VMnCr (space group Cmmm, no. 65), 1 + 1 superlattice by PBEsol -> cell volume per atom 11 Å3/atom
ordered Ta$_{0.5}$Nb$_{0.5}$Cr$_{2}$ (space group F$\bar{4}$3m, no. 216) by PBEsol -> heat of formation -0.1 eV/atom